When a regular Si-N bond near the interface of nitrided SiO2 on the polar faces of 4H-SiC (0.3 Å into the amorphous SiO2 from interface 1, the Si face, (0001), of 4H-SiC against nitrided SiO2, total charge 0, reaction: Si-N + HF → Si-F + H-N) is calculated with DFT (r2SCAN) (remark: one path at one site in one model; an end point may not be fully relaxed; the path dips below its start; not checked against measurements), the reaction energy ΔEr (EFS − EIS) is 0.40 eV.